DFT results

Se-site-doped 2H-WSe2 (P63/mmc) with an atomic ratio Br/(Se + Br) of 1% (3.2×10²⁰ cm⁻³) (non-SOC calculation, bulk layered phase, ordered array of charge-neutral dopants, undoped lattice constants from r2SCAN+rVV10) was studied in LAK on r2SCAN+rVV10 geometries (remark: not checked against measurements), where its E_F relative to the CB edge (undoped host, rigid bands, equal number of added electrons) equals 0.101 eV and its rigid-band density of states at the Fermi level of the undoped host at the same electron concentration equals 5e+21 per eV per cm³.